| Formula | System | Theory | Remark | Squared thickness-mode coupling factor k_t² [%] |
|---|---|---|---|---|
| wz-Al0.67Sc0.33N:Zn,Ti with 8.33% Zn and 8.33% Ti as percentages of all cation sites | stress-free, one quasi-random Al24Sc16Ti4Zn4N48 cell | HSE06 hybrid DFT | the same calculation in r2SCAN+rVV10 missed its lab check; functionals disagree widely | 27.8 |
| wz-AlN:B,Y with 8.33% B and 8.33% Y as percentages of all cation sites | stress-free, one quasi-random Al40B4Y4N48 cell | HSE06 hybrid DFT | the same calculation in r2SCAN+rVV10 missed its lab check | 9.2 |
| wurtzite ZnO | (0001) film at -2% biaxial strain | r2SCAN meta-GGA | not checked against measurements | 4.8 |
| wurtzite AlN with Sr on 25% of the cation sites and Zr on 25% of the cation sites | stress-free, one quasi-random Al24Sr12Zr12N48 cell | r²SCAN+rVV10 | this method missed its lab check | 16.7 |